DFT results

cation-anion co-doped HfO₂ (Gd on 3.12% of metal sites, F on 1.56% of anion sites) in the antipolar orthorhombic Pbca phase, stress-free, one quasi-random Hf31GdO63F cell
functional: HSE06 on r2SCAN+rVV10 geometries
remark: not checked against measurements
energy relative to the polar Pca21 phase: -11.7 meV per formula unit